DFT results

According to rev-vdW-DF2+SOC, θ-MnN (I4/mmm, No. 139) (biaxially strained by +2.4% in the (001) plane) has a net magnetic moment μ of 0.00 μ_B/atom. At the r2SCAN level, MgNiO$_{2}$ (I4$_{1}$/amd, No. 141) (biaxially strained by -1% in the (001) plane) (remark: not the ground state) shows a net magnetic moment μ of 0.50 μ_B/atom. According to MGGAC, defect chalcopyrite MnGa$_{2}$S$_{4}$ (+3% biaxial strain parallel to (001), zero out-of-plane strain) has a net magnetic moment μ of 0.71 μ_B/atom. At the rMS-RPBEl level, CrNiF$_{6}$ (R$\bar{3}$, No. 148) shows a net magnetic moment μ of 0.00 μ_B/atom. According to r2SCAN, MnBi$_{2}$ (Pnnm, No. 58) (constrained to the MnSb$_{2}$ lattice) has a net magnetic moment μ of 0.70 μ_B/atom. At the r2SCAN level, Ca2Co3Au (R-3m) (+2% biaxial strain in the (10-10) plane) shows a net magnetic moment μ of 0.67 μ_B/atom. At the BEEF-vdW level, ordered Co$_{4}$Sn$_{0.5}$Ge$_{0.5}$ (C2/m, No. 12) shows a net magnetic moment μ of 1.09 μ_B/atom. At the HSE06 level, Fe$_{3}$GaGe$_{2}$ (Cmmm, No. 65) shows a net magnetic moment μ of 1.26 μ_B/atom. According to rVV10, orthorhombic CuGeO$_{3}$ (Pmma, No. 51) (uniaxial [010] strain of -0.5%) (remark: not the ground state) has a net magnetic moment μ of 0.20 μ_B/atom. According to HSE06, CaReF6 (R-3) (+2% biaxial strain in the (11-20) plane, other dimensions held) has a net magnetic moment μ of 0.38 μ_B/atom. At the AM05 level, Ba$_{2}$SrRuO$_{6}$ (R$\bar{3}$, No. 148) (remark: not the ground state) shows a net magnetic moment μ of 0.20 μ_B/atom. According to PBEsol, CrFeCoPb (F$\bar{4}$3m, No. 216) (constrained to the CrFeCoGe lattice) has a net magnetic moment μ of 0.76 μ_B/atom.